Relaxed structures from a DFT study of atomic I adsorbed on Co/Si-terminated CoSi(100) precovered with 1.3 iPr-amd per nm²

They can include metastable forms and reference structures, such as a clean host or a free molecule. Learned potentials proposed many of the starting structures, and made any amorphous part.

A slab (C16Co64H34IN4Si64), relaxed in rev-vdW-DF2 with the first 64 atoms held:
183
Lattice="12.4992 0 0 0 12.4992 0 0 0 25" pbc="T T F"
Co 0 2.219 6
Co 6.25 2.219 6
Co 3.125 5.344 6
Co 9.374 5.344 6
Co 0 8.469 6
Co 6.25 8.469 6
Co 3.125 11.594 6
Co 9.374 11.594 6
Si 0.983 0 6.055
Si 7.232 0 6.055
Si 4.107 3.125 6.055
Si 10.357 3.125 6.055
Si 0.983 6.25 6.055
Si 7.232 6.25 6.055
Si 4.107 9.374 6.055
Si 10.357 9.374 6.055
Si 4.687 0.58 6.874
Si 10.937 0.58 6.874
Co 2.468 1.562 6.929
Co 8.718 1.562 6.929
Si 1.562 3.704 6.874
Si 7.812 3.704 6.874
Co 5.593 4.687 6.929
Co 11.842 4.687 6.929
Si 4.687 6.829 6.874
Si 10.937 6.829 6.874
Co 2.468 7.812 6.929
Co 8.718 7.812 6.929
Si 1.562 9.954 6.874
Si 7.812 9.954 6.874
Co 5.593 10.937 6.929
Co 11.842 10.937 6.929
Co 4.687 2.468 8.21
Co 10.937 2.468 8.21
Co 1.562 5.593 8.21
Co 7.812 5.593 8.21
Co 4.687 8.718 8.21
Co 10.937 8.718 8.21
Co 1.562 11.842 8.21
Co 7.812 11.842 8.21
Si 0.58 1.562 8.264
Si 6.829 1.562 8.264
Si 3.704 4.687 8.264
Si 9.954 4.687 8.264
Si 0.58 7.812 8.264
Si 6.829 7.812 8.264
Si 3.704 10.937 8.264
Si 9.954 10.937 8.264
Co 5.344 0 9.139
Co 11.594 0 9.139
Si 3.125 0.983 9.084
Si 9.374 0.983 9.084
Co 2.219 3.125 9.139
Co 8.469 3.125 9.139
Si 0 4.107 9.084
Si 6.25 4.107 9.084
Co 5.344 6.25 9.139
Co 11.594 6.25 9.139
Si 3.125 7.232 9.084
Si 9.374 7.232 9.084
Co 2.219 9.374 9.139
Co 8.469 9.374 9.139
Si 0 10.357 9.084
Si 6.25 10.357 9.084
Co 0.018 2.213 10.434
Co 6.259 2.222 10.424
Co 3.139 5.346 10.428
Co 9.39 5.338 10.421
Co 0.015 8.469 10.428
Co 6.262 8.471 10.424
Co 3.141 11.6 10.426
Co 9.387 11.586 10.415
Si 0.994 0.003 10.5
Si 4.104 3.116 10.494
Si 10.364 3.119 10.485
Si 0.992 6.245 10.496
Si 7.233 6.246 10.482
Si 4.108 9.374 10.491
Si 10.363 9.372 10.484
Si 7.228 12.496 10.477
Si 4.695 0.558 11.339
Si 10.954 0.568 11.321
Co 8.732 1.528 11.287
Si 1.575 3.702 11.303
Si 7.826 3.687 11.29
Co 5.594 4.683 11.333
Co 11.859 4.667 11.302
Si 4.709 6.809 11.329
Si 10.94 6.818 11.303
Co 2.495 7.77 11.342
Co 8.736 7.773 11.301
Si 7.82 9.931 11.291
Si 1.583 9.959 11.286
Co 5.593 10.937 11.341
Co 11.862 10.93 11.319
Co 2.486 1.528 11.354
Co 4.701 2.458 12.601
Co 10.971 2.497 12.608
Co 1.629 5.636 12.63
Co 7.859 5.59 12.588
Co 4.705 8.714 12.591
Co 10.973 8.748 12.606
Co 7.855 11.845 12.583
Co 1.628 11.882 12.629
Si 0.584 1.517 12.833
Si 6.833 1.514 12.798
Si 3.732 4.677 12.835
Si 0.59 7.788 12.783
Si 6.836 7.754 12.821
Si 9.954 10.904 12.78
Si 9.978 4.664 12.853
Si 3.73 10.933 12.877
Si 9.45 0.941 13.427
Co 8.454 3.048 13.395
Co 2.202 3.09 13.389
Si 6.334 3.988 13.43
Si 0.086 4.081 13.435
Co 11.582 6.201 13.417
Co 2.194 9.331 13.357
Co 8.447 9.296 13.396
Si 6.332 10.242 13.441
Si 9.467 7.185 13.462
Si 0.104 10.311 13.453
Co 11.555 12.404 13.501
Co 5.385 6.112 13.557
Si 3.295 7.178 13.617
Co 5.388 12.377 13.555
Si 3.276 0.929 13.68
H 1.726 8.617 15.084
H 7.374 12.011 15.24
H 2.595 3.53 15.305
H 7.312 5.758 15.335
N 3.252 7.287 15.444
N 5.455 0.172 15.464
N 3.252 0.905 15.533
H 1.269 1.392 15.478
N 5.372 6.364 15.482
I 11.482 11.374 15.936
H 7.538 1.851 15.954
H 0.677 6.633 15.997
C 2.202 8.175 16.009
C 4.342 6.869 16.142
C 6.768 12.328 16.1
C 4.429 0.628 16.166
C 2.092 1.567 16.193
C 6.628 5.948 16.175
C 2.291 3.083 16.285
H 5.991 3.872 16.267
H 3.6 9.817 16.325
H 7.32 7.994 16.413
H 6.18 10.277 16.482
H 1.362 3.583 16.598
C 7.554 1.015 16.672
C 1.05 7.42 16.672
H 1.907 10.168 16.743
H 8.605 0.703 16.795
C 2.693 9.399 16.791
C 6.504 4.609 16.907
H 0.225 8.119 16.881
H 3.096 3.36 16.988
C 7.321 7.051 16.983
C 6.698 11.097 17.007
H 7.51 4.218 17.125
H 8.373 6.762 17.134
H 7.721 10.757 17.23
C 1.585 0.99 17.522
H 1.649 12.394 17.537
H 0.52 1.249 17.611
H 7.207 1.393 17.644
H 1.347 6.947 17.621
C 4.33 7.008 17.645
C 4.516 0.831 17.658
H 4.158 1.829 17.94
H 5.958 4.668 17.86
H 2.89 9.189 17.851
H 5.535 0.727 18.019
H 3.307 6.953 18.029
H 6.884 7.235 17.973
H 4.758 7.972 17.954
H 6.18 11.272 17.961
H 4.913 6.216 18.118
H 3.893 0.091 18.179
H 2.099 1.399 18.401

A slab (C16Co64H34IN4Si64), relaxed in rev-vdW-DF2 with the first 64 atoms held:
183
Lattice="12.4992 0 0 0 12.4992 0 0 0 25" pbc="T T F"
Co 0 2.219 6
Co 6.25 2.219 6
Co 3.125 5.344 6
Co 9.374 5.344 6
Co 0 8.469 6
Co 6.25 8.469 6
Co 3.125 11.594 6
Co 9.374 11.594 6
Si 0.983 0 6.055
Si 7.232 0 6.055
Si 4.107 3.125 6.055
Si 10.357 3.125 6.055
Si 0.983 6.25 6.055
Si 7.232 6.25 6.055
Si 4.107 9.374 6.055
Si 10.357 9.374 6.055
Si 4.687 0.58 6.874
Si 10.937 0.58 6.874
Co 2.468 1.562 6.929
Co 8.718 1.562 6.929
Si 1.562 3.704 6.874
Si 7.812 3.704 6.874
Co 5.593 4.687 6.929
Co 11.842 4.687 6.929
Si 4.687 6.829 6.874
Si 10.937 6.829 6.874
Co 2.468 7.812 6.929
Co 8.718 7.812 6.929
Si 1.562 9.954 6.874
Si 7.812 9.954 6.874
Co 5.593 10.937 6.929
Co 11.842 10.937 6.929
Co 4.687 2.468 8.21
Co 10.937 2.468 8.21
Co 1.562 5.593 8.21
Co 7.812 5.593 8.21
Co 4.687 8.718 8.21
Co 10.937 8.718 8.21
Co 1.562 11.842 8.21
Co 7.812 11.842 8.21
Si 0.58 1.562 8.264
Si 6.829 1.562 8.264
Si 3.704 4.687 8.264
Si 9.954 4.687 8.264
Si 0.58 7.812 8.264
Si 6.829 7.812 8.264
Si 3.704 10.937 8.264
Si 9.954 10.937 8.264
Co 5.344 0 9.139
Co 11.594 0 9.139
Si 3.125 0.983 9.084
Si 9.374 0.983 9.084
Co 2.219 3.125 9.139
Co 8.469 3.125 9.139
Si 0 4.107 9.084
Si 6.25 4.107 9.084
Co 5.344 6.25 9.139
Co 11.594 6.25 9.139
Si 3.125 7.232 9.084
Si 9.374 7.232 9.084
Co 2.219 9.374 9.139
Co 8.469 9.374 9.139
Si 0 10.357 9.084
Si 6.25 10.357 9.084
Co 0.013 2.219 10.424
Co 6.262 2.213 10.419
Co 3.135 5.349 10.427
Co 9.39 5.347 10.428
Co 0.022 8.474 10.426
Co 6.266 8.461 10.415
Co 3.129 11.599 10.427
Co 9.391 11.587 10.427
Si 4.105 3.121 10.484
Si 10.364 3.12 10.493
Si 0.984 6.25 10.499
Si 7.239 6.246 10.487
Si 4.106 9.37 10.479
Si 10.369 9.376 10.492
Si 0.977 12.495 10.501
Si 7.236 12.495 10.48
Si 4.696 0.565 11.294
Si 10.946 0.569 11.3
Co 8.728 1.54 11.297
Co 2.463 1.563 11.344
Si 1.576 3.686 11.333
Si 7.816 3.693 11.3
Co 5.611 4.648 11.301
Co 11.868 4.642 11.333
Si 4.696 6.811 11.296
Si 10.959 6.83 11.288
Co 2.479 7.819 11.35
Co 8.742 7.804 11.32
Si 1.574 9.94 11.338
Si 7.826 9.936 11.316
Co 5.597 10.905 11.282
Co 11.861 10.897 11.345
Co 4.732 2.465 12.592
Co 10.991 2.493 12.614
Co 1.578 5.589 12.604
Co 7.854 5.612 12.61
Co 4.749 8.731 12.593
Co 11.01 8.754 12.616
Co 1.566 11.839 12.615
Co 7.837 11.852 12.59
Si 3.709 4.643 12.799
Si 9.982 4.674 12.803
Si 6.846 7.765 12.789
Si 3.702 10.905 12.788
Si 9.957 10.892 12.822
Si 0.6 1.548 12.87
Si 6.858 1.53 12.863
Si 0.626 7.818 12.881
Si 9.447 0.941 13.433
Co 8.461 3.074 13.403
Co 5.327 6.172 13.398
Co 11.6 6.217 13.351
Si 9.498 7.177 13.446
Si 6.322 10.314 13.442
Co 5.329 12.421 13.403
Co 11.56 12.452 13.389
Si 3.2 0.887 13.451
Si 6.347 4.053 13.457
Si 3.216 7.14 13.463
Co 8.461 9.248 13.489
Co 2.242 3.02 13.559
Si 0.111 4.041 13.613
Co 2.274 9.276 13.559
Si 0.128 10.292 13.661
H 10.461 4.116 15.223
H 4.205 2.954 15.283
H 4.3 9.204 15.307
N 12.478 3.963 15.439
H 10.505 10.046 15.384
N 2.22 3.391 15.461
N 2.299 9.612 15.464
N 0.042 10.114 15.49
H 11.17 12.404 15.681
H 4.355 11.507 15.757
I 7.535 9.408 15.905
H 11.302 6.318 15.982
C 3.544 3.201 16.127
C 1.151 3.81 16.12
C 11.155 4.16 16.082
H 4.085 5.304 16.054
C 3.63 9.498 16.129
C 1.217 9.94 16.153
C 11.237 10.293 16.173
H 10.851 2.048 16.42
H 3.096 1.116 16.495
C 4.178 10.843 16.622
C 10.972 11.748 16.555
C 4.171 4.453 16.748
C 10.946 5.548 16.69
H 3.196 7.46 16.73
H 9.914 11.881 16.832
H 5.247 4.265 16.897
H 9.87 5.723 16.851
C 3.564 1.961 17.023
C 10.718 2.991 16.967
C 3.718 8.342 17.134
H 11.403 8.323 17.095
H 5.146 10.689 17.118
H 4.606 1.684 17.246
H 9.646 3.1 17.195
H 4.776 8.071 17.27
C 10.95 9.301 17.308
H 3.522 11.383 17.316
H 9.864 9.156 17.376
H 11.601 12.106 17.385
C 1.208 4.231 17.567
H 1.435 5.309 17.613
H 3.749 4.747 17.718
H 11.461 5.697 17.65
C 1.238 10.101 17.655
H 11.253 2.916 17.924
H 3.04 2.095 17.982
H 2.232 10.345 18.021
H 0.554 10.892 17.975
H 1.982 3.698 18.121
H 0.256 4.073 18.074
H 3.298 8.569 18.123
H 0.929 9.166 18.141
H 11.293 9.647 18.291

A slab (C16Co64H34IN4Si64), relaxed in rev-vdW-DF2 with the first 64 atoms held:
183
Lattice="12.4992 0 0 0 12.4992 0 0 0 25" pbc="T T F"
Co 0 2.219 6
Co 6.25 2.219 6
Co 3.125 5.344 6
Co 9.374 5.344 6
Co 0 8.469 6
Co 6.25 8.469 6
Co 3.125 11.594 6
Co 9.374 11.594 6
Si 0.983 0 6.055
Si 7.232 0 6.055
Si 4.107 3.125 6.055
Si 10.357 3.125 6.055
Si 0.983 6.25 6.055
Si 7.232 6.25 6.055
Si 4.107 9.374 6.055
Si 10.357 9.374 6.055
Si 4.687 0.58 6.874
Si 10.937 0.58 6.874
Co 2.468 1.562 6.929
Co 8.718 1.562 6.929
Si 1.562 3.704 6.874
Si 7.812 3.704 6.874
Co 5.593 4.687 6.929
Co 11.842 4.687 6.929
Si 4.687 6.829 6.874
Si 10.937 6.829 6.874
Co 2.468 7.812 6.929
Co 8.718 7.812 6.929
Si 1.562 9.954 6.874
Si 7.812 9.954 6.874
Co 5.593 10.937 6.929
Co 11.842 10.937 6.929
Co 4.687 2.468 8.21
Co 10.937 2.468 8.21
Co 1.562 5.593 8.21
Co 7.812 5.593 8.21
Co 4.687 8.718 8.21
Co 10.937 8.718 8.21
Co 1.562 11.842 8.21
Co 7.812 11.842 8.21
Si 0.58 1.562 8.264
Si 6.829 1.562 8.264
Si 3.704 4.687 8.264
Si 9.954 4.687 8.264
Si 0.58 7.812 8.264
Si 6.829 7.812 8.264
Si 3.704 10.937 8.264
Si 9.954 10.937 8.264
Co 5.344 0 9.139
Co 11.594 0 9.139
Si 3.125 0.983 9.084
Si 9.374 0.983 9.084
Co 2.219 3.125 9.139
Co 8.469 3.125 9.139
Si 0 4.107 9.084
Si 6.25 4.107 9.084
Co 5.344 6.25 9.139
Co 11.594 6.25 9.139
Si 3.125 7.232 9.084
Si 9.374 7.232 9.084
Co 2.219 9.374 9.139
Co 8.469 9.374 9.139
Si 0 10.357 9.084
Si 6.25 10.357 9.084
Co 0.013 2.208 10.432
Co 6.261 2.223 10.422
Co 3.137 5.346 10.428
Co 9.389 5.338 10.42
Co 0.017 8.47 10.429
Co 6.261 8.471 10.423
Co 3.141 11.599 10.428
Co 9.387 11.586 10.416
Si 4.104 3.119 10.488
Si 10.361 3.118 10.486
Si 0.992 6.246 10.5
Si 7.232 6.245 10.48
Si 4.107 9.372 10.492
Si 10.364 9.372 10.482
Si 0.993 12.498 10.502
Si 7.229 12.497 10.478
Si 4.702 0.558 11.336
Si 10.948 0.565 11.325
Co 8.73 1.527 11.292
Si 1.567 3.706 11.293
Si 7.826 3.685 11.291
Co 5.593 4.683 11.334
Co 11.856 4.669 11.299
Si 4.708 6.807 11.331
Si 10.94 6.819 11.302
Co 2.496 7.769 11.345
Co 8.736 7.773 11.299
Si 7.82 9.931 11.289
Si 1.586 9.959 11.29
Co 5.593 10.937 11.341
Co 11.863 10.927 11.324
Co 2.487 1.522 11.353
Co 4.704 2.465 12.586
Co 10.964 2.496 12.612
Co 1.629 5.637 12.639
Co 7.859 5.59 12.585
Co 4.706 8.712 12.593
Co 10.975 8.748 12.603
Co 7.854 11.844 12.585
Co 1.631 11.881 12.639
Si 0.567 1.505 12.814
Si 6.835 1.512 12.814
Si 3.727 4.671 12.849
Si 0.591 7.789 12.789
Si 6.837 7.754 12.816
Si 9.952 10.905 12.775
Si 9.977 4.665 12.851
Si 3.734 10.929 12.883
Si 9.443 0.942 13.444
Co 2.174 3.078 13.362
Co 8.453 3.051 13.4
Si 6.338 3.988 13.431
Si 0.076 4.085 13.432
Co 11.579 6.204 13.416
Co 2.2 9.328 13.362
Co 8.448 9.295 13.393
Si 6.334 10.239 13.435
Si 9.468 7.186 13.458
Si 0.11 10.305 13.461
Co 11.548 12.4 13.509
Si 3.304 0.948 13.649
Co 5.391 6.109 13.556
Si 3.303 7.176 13.628
Co 5.391 12.368 13.563
H 1.829 2.497 15.1
H 1.728 8.586 15.114
H 7.358 5.834 15.3
H 7.351 11.984 15.307
N 5.432 0.155 15.483
N 3.338 1.149 15.475
N 5.398 6.361 15.48
N 3.271 7.273 15.457
H 3.923 3.757 15.881
I 11.449 11.252 15.922
C 2.415 2.185 16.018
H 0.703 6.57 15.991
C 2.204 8.135 16.034
C 4.367 6.857 16.147
C 4.442 0.721 16.153
H 6.226 3.875 16.245
C 6.683 5.998 16.152
C 6.691 12.208 16.157
H 6.041 10.139 16.267
H 7.45 1.733 16.366
H 7.307 8.066 16.36
H 3.568 9.798 16.38
C 3.089 3.46 16.533
H 2.351 4.278 16.522
H 0.941 0.697 16.611
C 1.066 7.348 16.682
C 2.672 9.352 16.84
H 1.872 10.108 16.817
C 7.443 0.793 16.938
C 1.315 1.671 16.947
H 0.471 2.379 16.932
C 6.649 4.659 16.893
C 7.343 7.133 16.942
H 0.23 8.028 16.907
C 6.54 10.884 16.909
H 8.49 0.467 17.05
H 7.68 4.361 17.141
H 8.404 6.88 17.092
H 7.541 10.496 17.158
C 4.482 0.912 17.649
H 3.453 3.355 17.565
H 1.372 6.86 17.62
C 4.36 6.974 17.652
H 6.071 4.675 17.829
H 5.967 10.962 17.844
H 7.048 0.991 17.943
H 4.978 1.857 17.915
H 6.904 7.316 17.932
H 2.881 9.122 17.893
H 1.647 1.587 17.993
H 3.341 6.879 18.04
H 4.759 7.945 17.976
H 5.033 0.102 18.131
H 3.47 0.925 18.062
H 4.97 6.192 18.107

A slab (C16Co64H34IN4Si64), relaxed in rev-vdW-DF2 with the first 64 atoms held:
183
Lattice="12.4992 0 0 0 12.4992 0 0 0 25" pbc="T T F"
Co 0 2.219 6
Co 6.25 2.219 6
Co 3.125 5.344 6
Co 9.374 5.344 6
Co 0 8.469 6
Co 6.25 8.469 6
Co 3.125 11.594 6
Co 9.374 11.594 6
Si 0.983 0 6.055
Si 7.232 0 6.055
Si 4.107 3.125 6.055
Si 10.357 3.125 6.055
Si 0.983 6.25 6.055
Si 7.232 6.25 6.055
Si 4.107 9.374 6.055
Si 10.357 9.374 6.055
Si 4.687 0.58 6.874
Si 10.937 0.58 6.874
Co 2.468 1.562 6.929
Co 8.718 1.562 6.929
Si 1.562 3.704 6.874
Si 7.812 3.704 6.874
Co 5.593 4.687 6.929
Co 11.842 4.687 6.929
Si 4.687 6.829 6.874
Si 10.937 6.829 6.874
Co 2.468 7.812 6.929
Co 8.718 7.812 6.929
Si 1.562 9.954 6.874
Si 7.812 9.954 6.874
Co 5.593 10.937 6.929
Co 11.842 10.937 6.929
Co 4.687 2.468 8.21
Co 10.937 2.468 8.21
Co 1.562 5.593 8.21
Co 7.812 5.593 8.21
Co 4.687 8.718 8.21
Co 10.937 8.718 8.21
Co 1.562 11.842 8.21
Co 7.812 11.842 8.21
Si 0.58 1.562 8.264
Si 6.829 1.562 8.264
Si 3.704 4.687 8.264
Si 9.954 4.687 8.264
Si 0.58 7.812 8.264
Si 6.829 7.812 8.264
Si 3.704 10.937 8.264
Si 9.954 10.937 8.264
Co 5.344 0 9.139
Co 11.594 0 9.139
Si 3.125 0.983 9.084
Si 9.374 0.983 9.084
Co 2.219 3.125 9.139
Co 8.469 3.125 9.139
Si 0 4.107 9.084
Si 6.25 4.107 9.084
Co 5.344 6.25 9.139
Co 11.594 6.25 9.139
Si 3.125 7.232 9.084
Si 9.374 7.232 9.084
Co 2.219 9.374 9.139
Co 8.469 9.374 9.139
Si 0 10.357 9.084
Si 6.25 10.357 9.084
Co 0.014 2.22 10.425
Co 6.262 2.214 10.419
Co 3.134 5.349 10.428
Co 9.39 5.347 10.428
Co 0.022 8.473 10.426
Co 6.265 8.461 10.415
Co 3.129 11.599 10.427
Co 9.391 11.587 10.427
Si 4.105 3.121 10.484
Si 10.364 3.121 10.493
Si 0.984 6.249 10.501
Si 7.238 6.246 10.486
Si 4.105 9.369 10.478
Si 10.369 9.376 10.492
Si 0.976 12.494 10.499
Si 7.236 12.495 10.48
Si 4.696 0.565 11.293
Si 10.945 0.569 11.299
Co 8.727 1.54 11.297
Co 2.464 1.563 11.342
Si 1.575 3.688 11.333
Si 7.816 3.693 11.3
Co 5.61 4.648 11.301
Co 11.867 4.643 11.335
Si 4.696 6.811 11.296
Si 10.96 6.829 11.289
Co 2.478 7.818 11.349
Co 8.74 7.804 11.318
Si 1.573 9.939 11.338
Si 7.825 9.937 11.315
Co 5.597 10.905 11.282
Co 11.861 10.896 11.345
Co 4.733 2.464 12.593
Co 10.991 2.493 12.611
Co 1.578 5.59 12.611
Co 7.853 5.611 12.609
Co 4.748 8.731 12.593
Co 11.01 8.752 12.615
Co 1.565 11.839 12.613
Co 7.837 11.852 12.59
Si 3.709 4.641 12.802
Si 9.982 4.673 12.803
Si 6.845 7.765 12.789
Si 3.702 10.904 12.788
Si 9.958 10.893 12.823
Si 6.858 1.529 12.864
Si 0.599 1.55 12.862
Si 0.623 7.816 12.882
Si 3.2 0.882 13.446
Si 9.448 0.941 13.435
Co 8.462 3.074 13.403
Co 5.326 6.172 13.398
Co 11.597 6.215 13.358
Si 9.492 7.179 13.441
Si 6.322 10.314 13.442
Co 5.329 12.42 13.402
Co 11.562 12.454 13.386
Si 6.346 4.052 13.457
Si 3.216 7.141 13.462
Co 8.461 9.25 13.487
Co 2.243 3.019 13.556
Si 0.115 4.043 13.624
Co 2.272 9.276 13.556
Si 0.127 10.295 13.659
H 10.445 4.084 15.211
H 4.176 2.835 15.31
H 4.297 9.2 15.299
N 12.454 3.871 15.447
H 10.503 10.075 15.38
N 2.198 3.308 15.469
N 2.296 9.606 15.461
N 0.041 10.122 15.488
H 11.187 12.428 15.706
H 11.377 6.301 15.77
H 4.325 11.506 15.776
H 4.126 5.182 15.929
I 7.535 9.41 15.902
C 3.516 3.112 16.144
C 1.101 3.629 16.139
C 11.138 4.164 16.068
C 3.627 9.485 16.125
C 1.215 9.935 16.151
C 11.237 10.308 16.172
C 11.017 5.609 16.557
C 4.175 10.824 16.631
C 10.983 11.762 16.57
H 2.994 1.071 16.654
H 10.831 2.105 16.685
C 4.131 4.399 16.703
H 3.205 7.435 16.697
H 9.96 5.855 16.751
H 9.925 11.896 16.847
H 5.183 4.205 16.968
C 3.551 1.912 17.095
C 10.62 3.117 17.058
H 9.526 3.223 17.13
C 3.716 8.317 17.115
H 11.39 8.327 17.068
H 5.157 10.668 17.1
H 4.594 1.586 17.228
H 4.776 8.053 17.257
C 10.944 9.305 17.296
H 9.857 9.165 17.363
H 3.534 11.344 17.353
H 11.611 12.102 17.409
H 11.589 5.817 17.474
C 1.069 3.689 17.646
H 3.633 4.8 17.597
C 1.236 10.082 17.654
H 0.366 4.447 18
H 2.231 10.312 18.024
H 0.558 10.875 17.982
H 3.136 2.118 18.091
H 0.75 2.717 18.052
H 11.028 3.216 18.072
H 2.05 3.917 18.06
H 3.286 8.527 18.104
H 0.918 9.144 18.129
H 11.29 9.635 18.283
